DFT results

Task: estimate the PBEsol ΔSCF on r2SCAN+rVV10 geometries result for a surface Hf atom (bonded to 5 O and N, and to N of the adsorbate; 1.1 Å below the adsorbate-free surface's top heavy atom) beside the adsorbed product of the step N-H* + Hf(NMe2)4 → N-Hf(NMe2)3* + HNMe2 on aminated (001) surface of monoclinic HfO2 with 3.8 bridging NH2 and 3.8 bridging OH groups per nm² (surface concentration Γ = 0.95 nm⁻²) (remark: its lab check passed, but had no case like this; the surface is metastable, as it has a lower form; its calibration, in a metal, may not carry over; the product may have lower forms; less sure for a transition metal in a compound).
Answer: Hf 4f7/2 XPS peak position on a binding-energy scale zeroed at the adsorbate-free surface's vacuum level and calibrated with one measured line 20.18 eV

Q: What does HSE06 ΔSCF on r2SCAN+rVV10 geometries give for a Hf atom (in C6H18HfN3; bonded to 3 N, and to Si of the surface) of the adsorbed product of the step Si-H* + Hf(NMe2)4 → Si-Hf(NMe2)3* + HNMe2 on (0001) face of SiC (4H polytype) in which every outermost silicon atom carries one hydrogen atom (surface concentration Γ = 1.02 nm⁻²) (remark: its lab check passed, but had no case like this; its calibration, in a metal, may not carry over; the product may have lower forms; less sure for a transition metal in a compound)?
A: The Hf 4f7/2 XPS peak position on a binding-energy scale zeroed at the adsorbate-free surface's vacuum level and calibrated with one measured line is 20.57 eV.

Q: What does r2SCAN ΔSCF on r2SCAN+rVV10 geometries give for a Hf atom (in Cl3Hf; bonded to 3 Cl, and to As of the surface) of the adsorbed product of the step HfCl4 → HfCl3* + Cl* on clean GaAs(110) surface (surface concentration Γ = 0.74 nm⁻²) (remark: its lab check passed, but had no case like this; its calibration, in a metal, may not carry over; the product may have lower forms; less sure, as electrons probably drifted into a level that the hole pulls down; less sure for a transition metal in a compound)?
A: The Hf 4f7/2 XPS peak position on a binding-energy scale zeroed at the adsorbate-free surface's vacuum level and calibrated with one measured line is 22.13 eV.

Q: What does PBEsol ΔSCF on r2SCAN+rVV10 geometries give for a Hf atom (in C4H9Cl2HfO; bonded to O and 2 Cl, and to 2 O of the surface) of the adsorbed product of the step O-HfCl3* + tBuOH → O-HfCl2(OtBu)* + HCl (earlier: HfCl4 binds at O-H and loses Cl as HCl) on α-cristobalite SiO2(101) surface with 4.9 single silanol groups per nm² (surface concentration Γ = 0.61 nm⁻²) (remark: its lab check passed, but had no case like this; its calibration, in a metal, may not carry over; the product may have lower forms; less sure for a transition metal in a compound)?
A: The Hf 4f7/2 XPS peak position on a binding-energy scale zeroed at the adsorbate-free surface's vacuum level and calibrated with one measured line is 22.36 eV.

Task: estimate the HSE06 ΔSCF on r2SCAN+rVV10 geometries result for a Hf atom (bonded to 3 N and 5 C) of gaseous (cyclopentadienyl)tris(dimethylamido)hafnium (HfCp(NMe2)3) (gas phase, single molecule) (remark: its lab check passed, but lacked some of these elements; its calibration, in a metal, may not carry over; less sure for a transition metal in a compound).
Answer: Hf 4f7/2 BE (vs. E_vac, one-point calibration to experiment) 20.39 eV

Task: estimate the r2SCAN ΔSCF on r2SCAN+rVV10 geometries result for a Hf atom (bonded to 4 N, and to 2 O of the surface) of intact adsorbed Hf(NMe2)4 on Mo(110), with half a layer of O in threefold hollows (2×1) (coverage 0.89 per nm²) (remark: its lab check passed, but had no case like this; partly dissociated, with a bond stretched by over 18%; its calibration, in a metal, may not carry over; at best metastable, as a reacted form is lower; less sure for a transition metal in a compound).
Answer: hafnium 4f7/2 electron binding energy below the Fermi level after calibration against a single experimental peak 15.92 eV

Task: estimate the r2SCAN ΔSCF on r2SCAN+rVV10 geometries result for a Hf atom (in Cl3Hf; bonded to 3 Cl, and to 3 O of the surface) of the adsorbed product of the step O-H* + HfCl4 → O-HfCl3* + HCl on hydroxylated monoclinic ZrO2(-111), with 4.5 bridging OH per nm² (coverage 0.75 per nm²) (remark: its lab check passed, but had no case like this; its calibration, in a metal, may not carry over; the product may have lower forms; less sure for a transition metal in a compound).
Answer: Hf 4f7/2 XPS peak position on a binding-energy scale zeroed at the adsorbate-free surface's vacuum level and calibrated with one measured line 21.37 eV

Q: What does r2SCAN ΔSCF on r2SCAN+rVV10 geometries give for a Hf atom (in Cl3Hf; bonded to 3 Cl, and to 2 O of the surface) of the adsorbed product of the step O-H* + HfCl4 → O-HfCl3* + HCl on (0001)-oriented wurtzite-phase ZnO, surface-hydroxylated to 5.6 bridging OH groups/nm² (surface concentration Γ = 0.92 nm⁻²) (remark: its lab check passed, but had no case like this; the slab has an unscreened polarization field; the slab's own field lowers the top's lines by roughly 0.2 eV against the substrate's; its calibration, in a metal, may not carry over; the product may have lower forms; less sure for a transition metal in a compound)?
A: The Hf 4f7/2 XPS peak position on a binding-energy scale zeroed at the adsorbate-free surface's vacuum level and calibrated with one measured line is 19.33 eV.

Q: What does HSE06 ΔSCF on r2SCAN+rVV10 geometries give for a Hf atom (in Br3Hf; bonded to 3 Br, and to 4 N of the surface) of the adsorbed product of the step N-H* + HfBr4 → N-HfBr3* + HBr on (0001) face of beta-Si3N4 bearing 6.0 NH2 and 6.0 NH species per square nanometre (surface concentration Γ = 0.67 nm⁻²) (remark: its lab check passed, but had no case like this; its calibration, in a metal, may not carry over; the product may have lower forms; less sure, as electrons probably drifted into a level that the hole pulls down; less sure for a transition metal in a compound)?
A: The Hf 4f7/2 XPS peak position on a binding-energy scale zeroed at the adsorbate-free surface's vacuum level and calibrated with one measured line is 20.26 eV.

Task: estimate the PBEsol ΔSCF on r2SCAN+rVV10 geometries result for a Hf atom (in C9H24HfN3; bonded to 3 N, and to Si of the surface) of the adsorbed product of the step Hf(NEtMe)4 → Hf(NEtMe)3* + NEtMe* on pristine p(2×2)-reconstructed Si(100) with buckled dimers (surface concentration Γ = 0.85 nm⁻²) (remark: its lab check passed, but had no case like this; its calibration, in a metal, may not carry over; the product may have lower forms; less sure, as electrons probably drifted into a level that the hole pulls down; less sure for a transition metal in a compound).
Answer: Hf 4f7/2 XPS peak position on a binding-energy scale zeroed at the adsorbate-free surface's vacuum level and calibrated with one measured line 20.51 eV